Sr2Ir3AuSb4 (P-4m2) by DFT-r2SCAN => density of states at the Fermi level with spin-orbit coupling 0.45 per eV per atom